DFT results

PET-MAD-S 1.6 (machine-learned potential) gives hexagonal intermetallic HfAuAl (P63/mmc, hexagonal) a Voigt–Reuss–Hill shear modulus of 67.55 GPa, an isotropic Young's modulus in the Voigt–Reuss–Hill (VRH) scheme of 172.9 GPa, a relative total energy (F-43m phase taken as zero) of -73.04 meV/atom, a Poisson's ratio (Hill) of 0.280, a polycrystalline longitudinal elastic wave velocity vl of 4.200 km/s and a polycrystalline shear wave velocity of 2.323 km/s.
PET-OMAD-S (machine-learned potential) gives tetragonal YNiSiN (P4/nmm, tetragonal) a Voigt–Reuss–Hill shear modulus of 72.95 GPa, an isotropic Young's modulus in the Voigt–Reuss–Hill (VRH) scheme of 189.3 GPa, an elastic stiffness constant C11 of 207.3 GPa, an elastic stiffness constant C12 of 110.2 GPa, an elastic stiffness constant C13 of 125.7 GPa and an elastic stiffness constant C33 of 290.5 GPa.
SevenNet-0 (machine-learned potential) gives orthorhombic As2ZrO5 (Cmc21, orthorhombic) a Voigt–Reuss–Hill shear modulus of 13.93 GPa, an isotropic Young's modulus in the Voigt–Reuss–Hill (VRH) scheme of 35.74 GPa, a Poisson's ratio (Hill) of 0.283, a polycrystalline longitudinal elastic wave velocity vl of 3.309 km/s, a polycrystalline shear wave velocity of 1.821 km/s and an elastic Debye temperature θD of 240.5 K.
PET-OMAD-S (machine-learned potential) predicts that orthorhombic Cu2SiSe3 (Cmc21, orthorhombic) has a Voigt–Reuss–Hill shear modulus of 29.26 GPa, an isotropic Young's modulus in the Voigt–Reuss–Hill (VRH) scheme of 77.18 GPa, a Poisson's ratio (Hill) of 0.319, a polycrystalline longitudinal elastic wave velocity vl of 4.535 km/s, a polycrystalline shear wave velocity of 2.338 km/s and an elastic Debye temperature θD of 285.8 K.